Calculated properties

α-cristobalite SiO2(101) slab terminated with Cl at an areal density of 4.9 nm⁻², etch step (*O)2SiCl2 + HCl(g) → (*O)SiCl3 + *OH (HCl breaking the Si-O back bond; once the site has reacted with 1 HCl), supercell cross-section 1.63 nm² by r2SCAN+rVV10 → change Δp in the outward component of the cell's electric dipole moment from the starting surface to the final state with products adsorbed 0.18 e Å
Al2O3 (amorphous, clean surface), etch step PF3(g) → F (on 1 Al) + PF2 (on 1 O) (PF3 breaking its P-F bond), supercell cross-section 1.11 nm² by r2SCAN+rVV10 (remark: one patch of a glass that a learned potential made) → change Δp in the outward component of the cell's electric dipole moment from the starting surface to the final state with products adsorbed -0.16 e Å
F/Si(100)-(2×1) with F-Si-Si-F dimers, etch step (*Si)2(*SiF)SiF → the surface without it + SiF2(g) (SiF2 leaving, with its neighbour's F; biaxially strained by -2%), supercell cross-section 1.14 nm² by r2SCAN+rVV10 (remark: the saddle covers only part of the step) → difference in outward supercell dipole between the transition state and the starting surface (TS minus surface) 0.06 e Å, charge q on the reacting F at the TS geometry by Hirshfeld partitioning -0.14 e
otherwise clean AlN(10-10), reaction Al(CH3)2* → AlCH3* + CH3* (decomposition of an adsorbed fragment; the group's CH3 moves to a surface Al atom that is three or more bonds from its site, and its Al atom bonds to a surface N atom that is two bonds from its site) at two bonded surface atoms (Al-H and N-Al(CH3)2), 1.23 nm² cell by r2SCAN+rVV10 → surface-normal dipole change per cell (outward positive), from the surface before the step to the adsorbed products 0.11 e Å
Ge(100)-(2×1), with one SH and one H on each dimer, and every SH on the same side of the row, etch step (*Ge)2(*GeH)Ge(SH) + HF(g) → (*Ge)2(*GeH)GeF + H2S(g) (HF replacing SH), at the Ge that starts bonded to S at 2.27, Ge at 2.45, Ge at 2.46 and Ge at 2.51 Å, whose 2.27 Å bond breaks, 1.28 nm² cell by r2SCAN+rVV10 → difference in outward supercell dipole between the transition state and the starting surface (TS minus surface) 0.21 e Å, charge q on the reacting Ge at the TS geometry by Hirshfeld partitioning 0.14 e, charge q on the reacting S at the TS geometry by Hirshfeld partitioning 0.06 e, charge q on the reacting F at the TS geometry by Hirshfeld partitioning -0.27 e, charge q on the reacting H at the TS geometry by Hirshfeld partitioning 0.06 e, change in perpendicular dipole moment per cell from the starting surface to the end of the step (positive towards the vacuum, any evolved gas removed) -0.04 e Å